Simulation summary

crystal & space group & case & functional & remark & result \\
\hline
MgAl2O4 spinel & Fd-3m & Ce on Mg's site & r²SCAN & - & Ce–O nearest-neighbour bond length for charge +1 2.14 Å; distance of the Ce atom from the lattice site, charge +1 0.02 Å; Ce–O nearest-neighbour bond length for charge 0 2.17 Å; distance of the Ce atom from the lattice site, charge 0 0.01 Å \\
ferroelectric LiTaO3 & R3c & Ce on Ta's site & HSE06 & - & Ce–O nearest-neighbour bond length for charge -2 2.22 Å; distance of the Ce atom from the lattice site, charge -2 0.11 Å \\
tetragonal barium titanate & - & substitutional Ce impurity at the Ti site (Ce_Ti) & DD-RSH-CAM & the perfect host is probably unstable at 0 K; this charge state isn't settled & Ce–O nearest-neighbour bond length for charge +1 2.15 Å; distance of the Ce atom from the lattice site, charge +1 0.10 Å; Ce–O nearest-neighbour bond length for charge 0 2.15 Å; distance of the Ce atom from the lattice site, charge 0 0.10 Å \\